First-principles data

Calculations on Co3 Li8 O12 Ru1 (P3m1) with r2SCAN+U yield a largest atomic moment of 1.13 μB, a magnetisation of 0.06 T, a size of the spin polarisation at Fermi level of 100 % and a lead of parallel spins over the best other order of 448.1 meV per magnetic atom. Calculations on Ag2 Cl6 Mn1 (P$\bar{3}$1m) with r2SCAN+U yield a largest atomic moment of 4.08 μB, a magnetisation of 0.18 T, a size of the spin polarisation at Fermi level of 99 % and a lead of parallel spins over the best other order of 80.5 meV per magnetic atom. With r2SCAN+rVV10, we obtain for Cs2CuCo(CN)6 (Fm-3m) (no spin) a volume of 17 Å³/atom. Calculations on Ag2WSe4 (I-42m) with hybrid DFT (HSE06) yield a computed band gap of 1.5 eV. With r2SCAN+U, we obtain for Co1 F6 Pd1 Rb2 (P4/mmm) a net moment of 0.0 μB/atom. Calculations on Mg1 Ru1 Si1 (P$\bar{6}$2m) with DFT (r2SCAN) yield a density of 5.87 g/cm³, a cohesive energy of 4.68 eV/atom and a states at Fermi level of 0.414 per eV per atom. Calculations on Be11Si2B6 (C222) with DFT (PBE) yield an energy of formation of 0.0 eV/atom. Calculations on As2 Be1 Ca1 Zn1 (P3m1) with hybrid DFT (HSE06) yield a computed band gap of 1.3 eV. With vdW-DF-cx, we obtain for As2 S5 Ti1 (C2) a computed excess of a free layer's least direct gap over its band gap of 0.00 eV, a depth of a free layer's highest filled level below the vacuum's of 5.47 eV, a step in the vacuum level across a free layer of 0.00 eV, a computed excess of a free layer's band gap over the crystal's of 0.31 eV and a net moment of a free layer of 0 μB per nm². With hybrid DFT (HSE06), we obtain for antiperovskite Ca$_{3}$BiN (Pm$\bar{3}$m) an energy of formation of -1.1 eV/atom. With r2SCAN+rVV10, we obtain for phosphorus sesquisulfide (R3m) an energy of formation of -0.2 eV/atom. Experimentally, P4S3 (orthorhombic, Pnma) has a formation enthalpy of -154.4 kJ/mol, or -0.2286 eV/atom (298 K). Calculations on europium hafnate (P$\bar{4}$m2) with DFT (PBEsol) yield an energy to lift an f electron into the empty bands, in the Hubbard-I limit of 7.7 eV.